{"formula": "AgCuSb2S4", "sg": "C2/c", "xc": "r2SCAN+D4", "G [GPa]": 14, "Young's modulus (Y) [GPa]": 35}
{"formula": "Lu5CdSc5SiO18", "sg": "Pc, no. 7", "xc": "r2SCAN", "G [GPa]": 74, "Young's modulus (Y) [GPa]": 194}
{"formula": "Sr4Cd2As2Se3", "sg": "P-3m1, no. 164", "case": "(01-13) facet", "xc": "r2SCAN+rVV10", "remark": "perhaps lowered by a distortion", "surface formation energy [J m-2]": 0.9}
{"formula": "rubidium scandium telluride RbScTe2", "sg": "I4/mcm, no. 140", "xc": "HSE06", "calculated lowest direct bandgap [eV]": 2.18, "calculated energy gap including spin-orbit interaction [eV]": 2.12}
{"formula": "intermetallic IrCu", "sg": "Fd-3m, no. 227", "case": "(111) facet, sites: 1", "xc": "RPA, on RPBE's structures", "H2O adsorption energy E_ads calculated within the random-phase approximation (RPA) [eV]": -0.52, "NH3 adsorption energy E_ads calculated within the random-phase approximation (RPA) [eV]": -1.12, "E_ads(H2O) − E_ads(NH3) (RPA) [eV]": 0.60}
{"formula": "CuMgSiPN4", "sg": "I-4, no. 82", "case": "(101) facet", "xc": "r2SCAN", "surface formation energy [J m-2]": 2.0}
{"formula": "titanium tungsten oxide TiWO4", "sg": "P2/m, no. 10", "xc": "r2SCAN+U", "O vacancy formation energy E_vac at the surface [eV]": 4.42}
{"formula": "Bi2Cu4ThO4S4", "sg": "I4/mmm, no. 139", "case": "(001) facet", "xc": "r2SCAN+rVV10", "WF [eV]": 6.3}
{"formula": "ordered Hf0.875Ti0.125O2", "sg": "P1, no. 1", "case": "interstitial nickel atom (Ni_i)", "xc": "r2SCAN, against HSE06's band edges", "donor energy level below the bottom of the conduction band [eV]": 0.86, "ionization energy of the deepest defect level, measured from the nearer band edge [eV]": 2.05}
{"formula": "RuIrGa3", "sg": "I4mm", "case": "(001) surface", "xc": "r2SCAN", "surface formation energy [J m-2]": 1.4}
{"formula": "Ca12Ga11Si12AsN36", "sg": "P1, no. 1", "xc": "HSE06", "calculated energy gap including spin-orbit interaction [eV]": 3.64}
{"formula": "A15 Nb3Sb", "case": "(111) facet", "xc": "r2SCAN", "surface formation energy [J m-2]": 2.2}
{"formula": "palladium platinum antimonide Pd3PtSb4", "sg": "P2/m, no. 10", "xc": "r2SCAN", "remark": "with spin-orbit coupling", "signed distance to the hull of all other phases (positive above) [meV atom⁻¹]": 42}
{"formula": "intermetallic WRu2Os", "sg": "Cmcm, no. 63", "xc": "r2SCAN", "formation energy from the elements [eV/atom]": -0.1}
{"formula": "RuOF2", "sg": "C2/c, no. 15", "xc": "r2SCAN", "remark": "with most of the surface rearranged", "⟨γ⟩_Wulff [J m-2]": 0.99, "area fraction of the dominant facet family in the Wulff shape [%]": 34, "flatness of the Wulff polyhedron": 1.01}
{"formula": "titanium molybdenum gold carbide Ti3Mo2Au3C4", "sg": "P-3m1, no. 164", "case": "rich: C", "xc": "r2SCAN", "surface energy γ of the lowest-energy face in its most stable termination at the carbon-rich limit [J m-2]": 0.97, "work function Φ for the most stable facet and termination at the C-rich limit [eV]": 4.94}
{"formula": "MgZn3TeS3", "sg": "Pmn21", "xc": "r2SCAN+rVV10", "theoretical density [g/cm³]": 4.16, "signed distance to the hull of all other phases (positive above) [meV atom⁻¹]": 51, "E_coh [eV/atom]": 3.32}
{"formula": "Cs2LiFe(AsO4)2", "sg": "Pc, no. 7", "xc": "r2SCAN+U", "maximum local moment m_max [μ_B]": 3.77, "spontaneous magnetization [T]": 0.00, "lowest energy among non-FM spin configurations, referenced to FM [meV per magnetic atom]": -10}
{"formula": "Zn2AlPN4", "sg": "I-4, no. 82", "case": "(213) facet", "xc": "r2SCAN", "remark": "may be polar", "surface formation energy [J m-2]": 2.7}
{"formula": "BaLaH3O", "sg": "P2_1/m, no. 11", "xc": "r2SCAN+rVV10", "net spin moment [μ_B/atom]": 0.0}
{"formula": "B1 lead(II) sulfide", "xc": "vdW-DF3-opt2", "formation energy from the elements [eV/atom]": -0.6, "experimental value": "formation enthalpy -98 kJ/mol (298 K)"}
{"formula": "cesium beryllium titanium oxide Cs2BeTi3O8", "sg": "P2_1, no. 4", "case": "(100) facet", "xc": "r2SCAN", "remark": "perhaps lowered by a distortion", "surface formation energy [J m-2]": 0.5}
{"formula": "K4PbI6", "sg": "R-3c", "xc": "r2SCAN", "electronic part of the relative permittivity at the r²SCAN level": 3.54}
{"formula": "GdSn2TaV8O28", "sg": "Pc, no. 7", "xc": "r2SCAN", "theoretical density [g/cm³]": 3.46, "signed distance to the hull of all other phases (positive above) [meV atom⁻¹]": 10, "E_coh [eV/atom]": 5.94}
{"formula": "calcium platinum sulfide Ca16PtS15", "sg": "Im-3m, no. 229", "xc": "r2SCAN", "formation energy from the elements [eV/atom]": -2.3}
{"formula": "strontium silver beryllium fluoride Sr7Ag24BeF48", "sg": "P1, no. 1", "xc": "HSE06", "calculated lowest direct bandgap [eV]": 0.38}
{"formula": "CrB-type yttrium monosilicide", "sg": "Cmcm, no. 63", "xc": "r2SCAN", "bulk modulus [GPa]": 93}
{"formula": "Rb4Sr4BiV3O16", "sg": "P-1, no. 2", "xc": "r2SCAN", "G [GPa]": 22, "Young's modulus (Y) [GPa]": 58}
{"formula": "zirconium difluoride", "sg": "P6_3/mmc, no. 194", "xc": "r2SCAN+D4", "theoretical density [g/cm³]": 5.16, "signed distance to the hull of all other phases (positive above) [meV atom⁻¹]": 234}
{"formula": "KNi2Al2Ge2SbO12", "sg": "P-1, no. 2", "xc": "r2SCAN+U", "volume [Å^3/atom]": 13}
{"formula": "Sc2ON", "sg": "I41/amd", "case": "(001) surface", "xc": "PBEsol", "WF [eV]": 1.7}
{"formula": "cerium niobium carbide CeNb2C3", "sg": "P-3m1, no. 164", "xc": "r2SCAN", "net spin moment [μ_B/atom]": 0.0}